Compound	Symmetry	Method	Minimum optical phonon frequency ω_min at the Γ point (imaginary modes negative) [cm^-1]
Nb₄CuGa	I422	HSE06	99.46
LaMnSi₃	I4mm	HSE06	138.8